Calculated properties

## Bi2In5P3 (I-4m2, No. 119), (100) facet, film 6.6 angstroms in thickness
revPBE results
work function: 4.2 eV

## N2TaW (Imm2, No. 44), (100) facet, film 8.7 angstroms in thickness
DFT-PBEsol results
surface energy: 2.6 J/m²

## Zr2N (P42/mnm)
DFT-r2SCAN results
density of states within about 0.4 eV of the Fermi level: 0.456 states/eV per atom

## zinc-blende CdS, (110) facet, film 6.2 angstroms in thickness
HSE06@PBE results
electron affinity: 3.8 eV
experiment: CdS (P63mc): electron affinity = 4.5 eV (n-type)